DFT results

Crystal, Space group, System, Theory, Remark, Energy barrier to diffusion parallel to the (100) plane uncorrected for zero-point vibrations [eV], Activation energy for migration in the (100) plane including r2SCAN zero-point energy [eV]
orthorhombic rhodium silicide (RhSi), Pnma, "Iᵢ diffusion, in its equilibrium configuration I kicks out a host Si atom and occupies its site", PBEsol on rescaled r²SCAN geometries, "not checked against measurements; the lowest interstitial has a host atom off its site, which may take a high barrier to reach; the small cell strains the interstitial, raising its energy; the small cell strains the saddle, raising its energy; a lower path may have been missed", 2.68, 2.67